formula, space group, system, functional, remark, result, experiment
FeMnCo2Pt8, P-31m, on the lattice of FeMnCo2Ni8, PBEsol, "doubtful: the cells may be in different spin or electronic states, so their differences needn't come from the stated change", density of states within about 0.4 eV of the Fermi level 1.149 states/eV per atom; spin polarisation near the Fermi level 15.93 %; largest spin moment on one atom 1.955 μB, -
Mg2SrBa3Si4O14, Cm, -, HSE06, -, computed smallest direct gap 6.431 eV, -
Co4Au intermetallic, I4/m, FM ordering, PBEsol, -, net moment 1.32 μB per atom, -
D022 Pt3V, -, -, rev-vdW-DF2, -, density of states within about 0.2 eV of the Fermi level 0.955 states/eV per atom; mean Fermi velocity 3.041 10⁵ m/s; spin polarisation near the Fermi level 28.51 %; largest spin moment on one atom 0.563 μB, "Pt3V (phase not stated): ordered moment = 1 μB (for V, 1.7 K, atomically ordered)"
lutetium tungsten oxide Lu6WO12, R-3, -, PBEsol, doubtful, hole mass (harmonic mean over directions) 2.045 m_e, -
In2Ca3O5Se, P4/mmm, -, SevenNet-0 (machine-learned potential), without LO-TO splitting, top optical phonon 650 cm⁻¹, -
FeAuPdMn intermetallic, I-4m2, -, PET-OMat-S (machine-learned potential), -, lowest optical phonon at the zone centre (negative if imaginary) 89.77 cm⁻¹, -
lithium niobium ruthenium germanide LiNbRuGe, F-43m, -, GAM, -, lowest optical phonon at the zone centre (negative if imaginary) 211.9 cm⁻¹; birefringence (extraordinary less ordinary index) 0.000, -
Cd7S2Se2Te3, R3m, -, HSE06, -, computed band gap 0.88 eV, -
UNiBi2 intermetallic, P4/nmm, -, PET-OMat-S (machine-learned potential), not the ground state, volume 23.8 Å³ per atom, -
Mo3Ir2 intermetallic, P4/mmm, -, PET-OMAD-S (machine-learned potential), -, volume 14.8 Å³ per atom, -
hafnium ruthenium zinc germanide HfRu4Zn2Ge, P4/mmm, -, PBEsol+SOC, -, density of states within about 0.2 eV of the Fermi level 0.993 states/eV per atom, -
IrRh2Pt12 intermetallic, I4/m, P = 20 GPa, TPSS, -, density of states within about 0.4 eV of the Fermi level 1.426 states/eV per atom, -
PtAuNiGa intermetallic, P4/nmm, -, mBEEF, doubtful: it includes the strain energy of another functional's geometry, energy of formation -0.33 eV per atom, -
barium strontium zinc oxide BaSr2Zn3O6, C2, -, r2SCAN, -, energy of formation -2.28 eV per atom, -
FeMn2PtNi4, Pmmm, -, PBEsol, not the ground state; doubtful: it relaxed to a cell whose proportions differ from the given one's by over 8%; without LO-TO splitting, top optical phonon 287 cm⁻¹, -